DFT results

At the HSE06 level, a Vac(O)-Si(Hf) pair in HfO2 in Pca21 (energetically preferred configuration in each charge state) (remark: not checked against measurements) shows a lowest principal value of the elastic dipole tensor for q = +2, E_F = E_VBM (positive = expansive) of -12.2 eV, an intermediate principal component of the defect elastic dipole in charge state +2, Fermi energy at the valence-band maximum, positive for a defect that expands the host of -3.0 eV and a maximum eigenvalue of the elastic dipole tensor P_ij for q = +2 and E_F = E_VBM (positive = expansive) of 5.1 eV.

At the DD-r²SCAN level, P on Si's site next to a vacancy of C in 4H-SiC in P63mc (in its lowest form at each charge) (remark: not checked against measurements) shows a lowest eigenvalue of the elastic dipole tensor in charge state 0 (positive for lattice expansion) of -19.6 eV, a middle principal value of the elastic dipole tensor P_ij at q = 0 (positive = expands the crystal) of -2.4 eV and a highest principal component of the elastic dipole tensor, P_max (charge state 0, positive for expansion of the host) of 12.7 eV.

At the DD-r²SCAN level, a Vac(N)-Vac(Al) pair in wurtzite AlN in P63mc (energetically preferred configuration in each charge state) (remark: not checked against measurements) shows a lowest principal value of the elastic dipole tensor for q = -1, E_F = E_VBM (positive = expansive) of -2.4 eV, an intermediate principal component of the defect elastic dipole in charge state -1, Fermi energy at the valence-band maximum, positive for a defect that expands the host of 10.9 eV and a maximum eigenvalue of the elastic dipole tensor P_ij for q = -1 and E_F = E_VBM (positive = expansive) of 11.2 eV.